Calculated properties

With r2SCAN with spin–orbit coupling, we obtain for electrons as charge carriers in SrRh₂B₂ (Fddd) (remark: The undoped crystal's own electrons and holes change the coefficient by 10 μV/K or more up to 10²¹ per cm³ at 300 K, up to 10²¹ at 600 K and up to 10²¹ at 900 K, and the second set's often at heavier doping and lower temperature too. Those values, of which some even have their sign reversed, hang on the overlap, and on giving electrons and holes the same relaxation time. r2SCAN can close a real gap. HSE06 gives these bands no gap) a thermoelectric power (TEP) at 300 K with doping of 1e+18 per cubic centimetre of 13 uV/K, a thermoelectric power (TEP) at 300 K with doping of 1e+19 per cubic centimetre of 13 uV/K, a thermoelectric power (TEP) at 300 K with doping of 1e+20 per cubic centimetre of 12 uV/K and a thermoelectric power (TEP) at 300 K with doping of 1e+21 per cubic centimetre of 4 uV/K. Calculations on electrons as charge carriers in In₂SnO₅ (Cmcm) with r2SCAN with spin–orbit coupling yield a thermoelectric power (TEP) at 300 K with doping of 1e+18 per cubic centimetre of -306 uV/K, a thermoelectric power (TEP) at 300 K with doping of 1e+19 per cubic centimetre of -130 uV/K and a thermoelectric power (TEP) at 300 K with doping of 1e+20 per cubic centimetre of -34 uV/K. With r2SCAN with spin–orbit coupling, we obtain for holes in LiYbSb (Pnma) (remark: The undoped crystal's own electrons and holes change the coefficient by 10 μV/K or more up to 10²¹ per cm³ at 300 K, up to 10²¹ at 600 K and up to 10²¹ at 900 K, and the second set's often at heavier doping and lower temperature too. Those values, of which some even have their sign reversed, hang on the overlap, and on giving electrons and holes the same relaxation time. r2SCAN can close a real gap; The holes are so heavy that they may hop rather than move in bands, which the calculation assumes) a thermoelectric power (TEP) at 300 K with doping of 1e+18 per cubic centimetre of -76 uV/K, a thermoelectric power (TEP) at 300 K with doping of 1e+19 per cubic centimetre of -76 uV/K, a thermoelectric power (TEP) at 300 K with doping of 1e+20 per cubic centimetre of -77 uV/K and a thermoelectric power (TEP) at 300 K with doping of 1e+21 per cubic centimetre of -87 uV/K. Calculations on holes in AlTaS4 (P2/m) with HSE06 with spin–orbit coupling yield a thermoelectric power (TEP) at 300 K with doping of 1e+18 per cubic centimetre of 471 uV/K, a thermoelectric power (TEP) at 300 K with doping of 1e+19 per cubic centimetre of 280 uV/K, a thermoelectric power (TEP) at 300 K with doping of 1e+20 per cubic centimetre of 133 uV/K and a thermoelectric power (TEP) at 300 K with doping of 1e+21 per cubic centimetre of 58 uV/K. Calculations on electrons in ScCoC2 (P4/nmm) with r2SCAN with spin–orbit coupling (remark: The undoped crystal's own electrons and holes change the coefficient by 10 μV/K or more up to 10²¹ per cm³ at 300 K, up to 10²¹ at 600 K and up to 10²¹ at 900 K, and the second set's often at heavier doping and lower temperature too. Those values hang on the overlap, and on giving electrons and holes the same relaxation time. r2SCAN can close a real gap) yield a thermoelectric power (TEP) at 300 K with doping of 1e+18 per cubic centimetre of -9 uV/K, a thermoelectric power (TEP) at 300 K with doping of 1e+19 per cubic centimetre of -9 uV/K, a thermoelectric power (TEP) at 300 K with doping of 1e+20 per cubic centimetre of -9 uV/K and a thermoelectric power (TEP) at 300 K with doping of 1e+21 per cubic centimetre of -8 uV/K. Calculations on electrons as charge carriers in MgAl₂SiN₄ (I-42m) with r2SCAN with spin–orbit coupling yield a thermoelectric power (TEP) at 300 K with doping of 1e+18 per cubic centimetre of -376 uV/K, a thermoelectric power (TEP) at 300 K with doping of 1e+19 per cubic centimetre of -188 uV/K and a thermoelectric power (TEP) at 300 K with doping of 1e+20 per cubic centimetre of -56 uV/K. Calculations on holes in NaAlH4 (I41/a) with r2SCAN with spin–orbit coupling yield a thermoelectric power (TEP) at 300 K with doping of 1e+18 per cubic centimetre of 760 uV/K, a thermoelectric power (TEP) at 300 K with doping of 1e+19 per cubic centimetre of 562 uV/K, a thermoelectric power (TEP) at 300 K with doping of 1e+20 per cubic centimetre of 364 uV/K and a thermoelectric power (TEP) at 300 K with doping of 1e+21 per cubic centimetre of 172 uV/K. With HSE06 with spin–orbit coupling, we obtain for electrons as charge carriers in CuMg₁₄AlO₁₆ (P4/mmm) a thermoelectric power (TEP) at 300 K with doping of 1e+18 per cubic centimetre of -358 uV/K, a thermoelectric power (TEP) at 300 K with doping of 1e+19 per cubic centimetre of -173 uV/K and a thermoelectric power (TEP) at 300 K with doping of 1e+20 per cubic centimetre of -49 uV/K. With HSE06 with spin–orbit coupling, we obtain for hole transport in CoPS (Pbca) a thermoelectric power (TEP) at 300 K with doping of 1e+18 per cubic centimetre of 515 uV/K, a thermoelectric power (TEP) at 300 K with doping of 1e+19 per cubic centimetre of 319 uV/K, a thermoelectric power (TEP) at 300 K with doping of 1e+20 per cubic centimetre of 140 uV/K and a thermoelectric power (TEP) at 300 K with doping of 1e+21 per cubic centimetre of 37 uV/K. Calculations on hole transport in Pt₃Sb (I4/mmm) with HSE06 with spin–orbit coupling yield a thermoelectric power (TEP) at 300 K with doping of 1e+18 per cubic centimetre of -5 uV/K, a thermoelectric power (TEP) at 300 K with doping of 1e+19 per cubic centimetre of -5 uV/K, a thermoelectric power (TEP) at 300 K with doping of 1e+20 per cubic centimetre of -5 uV/K and a thermoelectric power (TEP) at 300 K with doping of 1e+21 per cubic centimetre of -1 uV/K. With HSE06 with spin–orbit coupling, we obtain for hole transport in Ca₄NF₅ (Immm) a thermoelectric power (TEP) at 300 K with doping of 1e+18 per cubic centimetre of 680 uV/K, a thermoelectric power (TEP) at 300 K with doping of 1e+19 per cubic centimetre of 482 uV/K, a thermoelectric power (TEP) at 300 K with doping of 1e+20 per cubic centimetre of 287 uV/K and a thermoelectric power (TEP) at 300 K with doping of 1e+21 per cubic centimetre of 116 uV/K. Calculations on holes in ZnTi(SO4)3 (R3c) with HSE06 with spin–orbit coupling (remark: The holes are so heavy that they may hop rather than move in bands, which the calculation assumes) yield a thermoelectric power (TEP) at 300 K with doping of 1e+18 per cubic centimetre of 815 uV/K, a thermoelectric power (TEP) at 300 K with doping of 1e+19 per cubic centimetre of 616 uV/K, a thermoelectric power (TEP) at 300 K with doping of 1e+20 per cubic centimetre of 417 uV/K and a thermoelectric power (TEP) at 300 K with doping of 1e+21 per cubic centimetre of 215 uV/K. With r2SCAN with spin–orbit coupling, we obtain for electrons in Sr2LaBiO6 (R-3) a thermoelectric power (TEP) at 300 K with doping of 1e+18 per cubic centimetre of -545 uV/K, a thermoelectric power (TEP) at 300 K with doping of 1e+19 per cubic centimetre of -348 uV/K, a thermoelectric power (TEP) at 300 K with doping of 1e+20 per cubic centimetre of -165 uV/K and a thermoelectric power (TEP) at 300 K with doping of 1e+21 per cubic centimetre of -53 uV/K. With r2SCAN with spin–orbit coupling, we obtain for hole transport in Rb₂Bi₂(SeO₃)₃F₂ (Cm) a thermoelectric power (TEP) at 300 K with doping of 1e+18 per cubic centimetre of 662 uV/K, a thermoelectric power (TEP) at 300 K with doping of 1e+19 per cubic centimetre of 464 uV/K, a thermoelectric power (TEP) at 300 K with doping of 1e+20 per cubic centimetre of 267 uV/K and a thermoelectric power (TEP) at 300 K with doping of 1e+21 per cubic centimetre of 81 uV/K. With HSE06 with spin–orbit coupling, we obtain for electrons as charge carriers in beta-YSF a thermoelectric power (TEP) at 300 K with doping of 1e+18 per cubic centimetre of -559 uV/K, a thermoelectric power (TEP) at 300 K with doping of 1e+19 per cubic centimetre of -362 uV/K, a thermoelectric power (TEP) at 300 K with doping of 1e+20 per cubic centimetre of -175 uV/K and a thermoelectric power (TEP) at 300 K with doping of 1e+21 per cubic centimetre of -53 uV/K. Calculations on holes in SrCa4Te5 (I4/mmm) with r2SCAN with spin–orbit coupling yield a thermoelectric power (TEP) at 300 K with doping of 1e+18 per cubic centimetre of 450 uV/K, a thermoelectric power (TEP) at 300 K with doping of 1e+19 per cubic centimetre of 257 uV/K, a thermoelectric power (TEP) at 300 K with doping of 1e+20 per cubic centimetre of 95 uV/K and a thermoelectric power (TEP) at 300 K with doping of 1e+21 per cubic centimetre of 25 uV/K. Calculations on holes in Zn2Ta2O7 (C2/m) with HSE06 with spin–orbit coupling yield a thermoelectric power (TEP) at 300 K with doping of 1e+18 per cubic centimetre of 714 uV/K, a thermoelectric power (TEP) at 300 K with doping of 1e+19 per cubic centimetre of 515 uV/K, a thermoelectric power (TEP) at 300 K with doping of 1e+20 per cubic centimetre of 318 uV/K and a thermoelectric power (TEP) at 300 K with doping of 1e+21 per cubic centimetre of 134 uV/K. With HSE06 with spin–orbit coupling, we obtain for electrons in CuSnIrS4 (Imma) a thermoelectric power (TEP) at 300 K with doping of 1e+18 per cubic centimetre of -391 uV/K, a thermoelectric power (TEP) at 300 K with doping of 1e+19 per cubic centimetre of -202 uV/K and a thermoelectric power (TEP) at 300 K with doping of 1e+20 per cubic centimetre of -70 uV/K. Calculations on hole transport in La₂BiN (P4/nmm) with r2SCAN with spin–orbit coupling (remark: The undoped crystal's own electrons and holes change the coefficient by 10 μV/K or more up to 10²⁰ per cm³ at 300 K, up to 10²⁰ at 600 K and up to 10²¹ at 900 K, and the second set's often at heavier doping and lower temperature too. Those values, of which some even have their sign reversed, hang on the overlap, and on giving electrons and holes the same relaxation time. r2SCAN can close a real gap. HSE06 gives these bands no gap) yield a thermoelectric power (TEP) at 300 K with doping of 1e+18 per cubic centimetre of -13 uV/K, a thermoelectric power (TEP) at 300 K with doping of 1e+19 per cubic centimetre of -12 uV/K, a thermoelectric power (TEP) at 300 K with doping of 1e+20 per cubic centimetre of 6 uV/K and a thermoelectric power (TEP) at 300 K with doping of 1e+21 per cubic centimetre of 45 uV/K. Calculations on electrons as charge carriers in HgZnSe₂ (I-42d) with r2SCAN with spin–orbit coupling (remark: The undoped crystal's own electrons and holes change the coefficient by 10 μV/K or more up to 10¹⁸ per cm³ at 900 K, and the second set's often at heavier doping and lower temperature too. Those values hang on the gap, and on giving electrons and holes the same relaxation time. r2SCAN usually makes a gap too narrow. HSE06 gives these bands a gap of 0.92 eV) yield a thermoelectric power (TEP) at 300 K with doping of 1e+18 per cubic centimetre of -137 uV/K and a thermoelectric power (TEP) at 300 K with doping of 1e+19 per cubic centimetre of -46 uV/K. With HSE06 with spin–orbit coupling, we obtain for hole transport in BaYCuSe₃ (Cmcm) a thermoelectric power (TEP) at 300 K with doping of 1e+18 per cubic centimetre of 426 uV/K, a thermoelectric power (TEP) at 300 K with doping of 1e+19 per cubic centimetre of 240 uV/K, a thermoelectric power (TEP) at 300 K with doping of 1e+20 per cubic centimetre of 115 uV/K and a thermoelectric power (TEP) at 300 K with doping of 1e+21 per cubic centimetre of 32 uV/K. With HSE06 with spin–orbit coupling, we obtain for hole transport in CaRh₂O₄ (Pnma) (remark: The holes are so heavy that they may hop rather than move in bands, which the calculation assumes) a thermoelectric power (TEP) at 300 K with doping of 1e+18 per cubic centimetre of 745 uV/K, a thermoelectric power (TEP) at 300 K with doping of 1e+19 per cubic centimetre of 547 uV/K, a thermoelectric power (TEP) at 300 K with doping of 1e+20 per cubic centimetre of 350 uV/K and a thermoelectric power (TEP) at 300 K with doping of 1e+21 per cubic centimetre of 167 uV/K. With HSE06 with spin–orbit coupling, we obtain for holes in BaAu2SnSe3S (P1) a thermoelectric power (TEP) at 300 K with doping of 1e+18 per cubic centimetre of 422 uV/K, a thermoelectric power (TEP) at 300 K with doping of 1e+19 per cubic centimetre of 229 uV/K and a thermoelectric power (TEP) at 300 K with doping of 1e+20 per cubic centimetre of 75 uV/K. With r2SCAN with spin–orbit coupling, we obtain for hole transport in MgZnSeS (R3m) a thermoelectric power (TEP) at 300 K with doping of 1e+18 per cubic centimetre of 478 uV/K, a thermoelectric power (TEP) at 300 K with doping of 1e+19 per cubic centimetre of 285 uV/K, a thermoelectric power (TEP) at 300 K with doping of 1e+20 per cubic centimetre of 126 uV/K and a thermoelectric power (TEP) at 300 K with doping of 1e+21 per cubic centimetre of 49 uV/K.